First-principles data

| compound | theory | remark | result |
|---|---|---|---|
| isolated Cu adatom on W(110) whose top layer contains Ti at a fraction of 1/4 | transition-state theory on RPBE with r2SCAN+rVV10's prefactor | not checked against measurements; the added element's arrangement is assumed | hopping rate per path in the easiest direction at 25 °C 48000 s⁻¹; hopping rate per path in the easiest direction at 100 °C 1.7e+06 s⁻¹; hopping rate per path in the easiest direction at 250 °C 9.5e+07 s⁻¹; hopping rate per path in the easiest direction at 400 °C 9e+08 s⁻¹ |
| isolated Mo adatom on Ru(0001) whose top layer contains Mg at a fraction of 1/4 | transition-state theory on r2SCAN+rVV10 with PBEsol's prefactor | not checked against measurements; the slab's magnetism may be an artefact; the added element's arrangement is assumed | hopping rate per path in the easiest direction at 25 °C 5.7e-29 s⁻¹; hopping rate per path in the easiest direction at 100 °C 9.3e-21 s⁻¹; hopping rate per path in the easiest direction at 250 °C 2.1e-11 s⁻¹; hopping rate per path in the easiest direction at 400 °C 3.3e-06 s⁻¹ |
| lone molybdenum adatom on a pseudomorphic Ti monolayer film on Ta(110) | transition-state theory on r2SCAN+rVV10 with PBEsol's prefactor | not checked against measurements; the program warned about an electronic state; the added element's arrangement is assumed | hopping rate per path in the easiest direction at 25 °C 1.9e+07 s⁻¹; hopping rate per path in the easiest direction at 100 °C 2.3e+08 s⁻¹; hopping rate per path in the easiest direction at 250 °C 4e+09 s⁻¹; hopping rate per path in the easiest direction at 400 °C 2e+10 s⁻¹ |
| isolated Ru adatom on Cu(111) whose top layer contains Si at a fraction of 1/4 | transition-state theory on r2SCAN+rVV10 | not checked against measurements; a lower route may have been missed; functionals disagree on its spin; the added element's arrangement is assumed | hopping rate per path in the easiest direction at 25 °C 0.00026 s⁻¹; hopping rate per path in the easiest direction at 100 °C 0.47 s⁻¹; hopping rate per path in the easiest direction at 250 °C 2500 s⁻¹; hopping rate per path in the easiest direction at 400 °C 280000 s⁻¹ |
| isolated Ru adatom on clean β-Mo2N(001) | transition-state theory on rev-vdW-DF2 | the same calculation in r2SCAN+rVV10 missed its lab check on barriers | hopping rate per path in the easiest direction at 25 °C 0.0055 s⁻¹; hopping rate per path in the easiest direction at 100 °C 4.5 s⁻¹; hopping rate per path in the easiest direction at 250 °C 9300 s⁻¹; hopping rate per path in the easiest direction at 400 °C 640000 s⁻¹ |
| a single Cu adatom on monolayer WSe2 | transition-state theory on r2SCAN+rVV10 | this method missed its lab check on barriers | hopping rate per path in the easiest direction at 25 °C 4.3e+08 s⁻¹; hopping rate per path in the easiest direction at 100 °C 2.9e+09 s⁻¹; hopping rate per path in the easiest direction at 250 °C 2.5e+10 s⁻¹; hopping rate per path in the easiest direction at 400 °C 8.1e+10 s⁻¹ |
| a single Al adatom on bare tetragonal W2N(001), of the β-Mo2N type | transition-state theory on RPBE with rev-vdW-DF2's prefactor | the same calculation in r2SCAN+rVV10 missed its lab check on barriers; the surface is metastable, as it has a lower form | hopping rate per path in the easiest direction at 25 °C 0.00081 s⁻¹; hopping rate per path in the easiest direction at 100 °C 1.3 s⁻¹; hopping rate per path in the easiest direction at 250 °C 5700 s⁻¹; hopping rate per path in the easiest direction at 400 °C 600000 s⁻¹ |
| single Ta atom adsorbed on bare Si(100) in the p(2×2) asymmetric-dimer reconstruction | transition-state theory on HSE06//r2SCAN+rVV10 with r2SCAN+rVV10's prefactor | the same calculation in r2SCAN+rVV10 missed its lab check on barriers | hopping rate per path in the easiest direction at 25 °C 4e-23 s⁻¹; hopping rate per path in the easiest direction at 100 °C 4.5e-16 s⁻¹; hopping rate per path in the easiest direction at 250 °C 5e-08 s⁻¹; hopping rate per path in the easiest direction at 400 °C 0.0014 s⁻¹ |
| single Ru adatom on fcc Co(100) | transition-state theory on RPBE | the same calculation in r2SCAN+rVV10 missed its lab check on barriers | hopping rate per path in the easiest direction at 25 °C 0.19 s⁻¹; hopping rate per path in the easiest direction at 100 °C 84 s⁻¹; hopping rate per path in the easiest direction at 250 °C 86000 s⁻¹; hopping rate per path in the easiest direction at 400 °C 4e+06 s⁻¹ |
| isolated Ru atom adsorbed on Ir(111) covered by two pseudomorphic Cu overlayers | transition-state theory on r2SCAN+rVV10 | not checked against measurements; the adatom is metastable, as it's lower once it enters or rearranges the surface; it's partly embedded in the top layer; the added element's arrangement is assumed | hopping rate per path in the easiest direction at 25 °C 2e+08 s⁻¹; hopping rate per path in the easiest direction at 100 °C 1.5e+09 s⁻¹; hopping rate per path in the easiest direction at 250 °C 1.5e+10 s⁻¹; hopping rate per path in the easiest direction at 400 °C 5.5e+10 s⁻¹ |
| a single W adatom on Ag(111) | transition-state theory on PBEsol with r2SCAN+rVV10's prefactor | the same calculation in r2SCAN+rVV10 missed its lab check on barriers; only a scale, as the barrier is under 3 kT | hopping rate per path in the easiest direction at 25 °C 2.9e+11 s⁻¹; hopping rate per path in the easiest direction at 100 °C 3.8e+11 s⁻¹; hopping rate per path in the easiest direction at 250 °C 5.1e+11 s⁻¹; hopping rate per path in the easiest direction at 400 °C 5.9e+11 s⁻¹ |
| lone F ad-atom on Pd(111) | transition-state theory on RPBE with PBEsol's prefactor | the same calculation in r2SCAN+rVV10 missed its lab check on barriers; the slab's magnetism may be an artefact | hopping rate per path in the easiest direction at 25 °C 5.5e+10 s⁻¹; hopping rate per path in the easiest direction at 100 °C 1.5e+11 s⁻¹ |
| Al(100) with a single Al adatom | transition-state theory on PBEsol with r2SCAN+rVV10's prefactor | the same calculation in r2SCAN+rVV10 missed its lab check on barriers | hopping rate per path in the easiest direction at 25 °C 460 s⁻¹; hopping rate per path in the easiest direction at 100 °C 53000 s⁻¹; hopping rate per path in the easiest direction at 250 °C 1.2e+07 s⁻¹; hopping rate per path in the easiest direction at 400 °C 2.4e+08 s⁻¹ |
| isolated Co adatom on Mo(110) whose top layer contains Sn at a fraction of 1/4 | transition-state theory on r2SCAN+rVV10 | not checked against measurements; the added element's arrangement is assumed | hopping rate per path in the easiest direction at 25 °C 0.0025 s⁻¹; hopping rate per path in the easiest direction at 100 °C 2.6 s⁻¹; hopping rate per path in the easiest direction at 250 °C 7500 s⁻¹; hopping rate per path in the easiest direction at 400 °C 620000 s⁻¹ |
| lone W ad-atom on Rh(111) | transition-state theory on RPBE with PBEsol's prefactor | the same calculation in r2SCAN+rVV10 missed its lab check on barriers | hopping rate per path in the easiest direction at 25 °C 130000 s⁻¹; hopping rate per path in the easiest direction at 100 °C 3.8e+06 s⁻¹; hopping rate per path in the easiest direction at 250 °C 1.8e+08 s⁻¹; hopping rate per path in the easiest direction at 400 °C 1.6e+09 s⁻¹ |
| a single Zn adatom on Zn(0001) | transition-state theory on r2SCAN+rVV10 | this method missed its lab check on barriers; only a scale, as the barrier is under 3 kT | hopping rate per path in the easiest direction at 25 °C 4.4e+11 s⁻¹; hopping rate per path in the easiest direction at 100 °C 4.7e+11 s⁻¹; hopping rate per path in the easiest direction at 250 °C 5.1e+11 s⁻¹; hopping rate per path in the easiest direction at 400 °C 5.4e+11 s⁻¹ |